At the r2SCAN meta-GGA level, AgAl3O5 (space group P-62m, #189) shows a cell volume per atom of 10.2 A^3/atom.
At the r2SCAN meta-GGA level, BeGa2Te2 (space group I4_1/amd, #141) shows a cell volume per atom of 26.4 A^3/atom.
At the r2SCAN meta-GGA level, Sc2MnFeRu2 (space group Ama2, #40) shows a cell volume per atom of 15.8 A^3/atom.
According to r2SCAN meta-GGA, Sc2ZrO5 (space group Cmcm) has a cell volume per atom of 13.5 A^3/atom.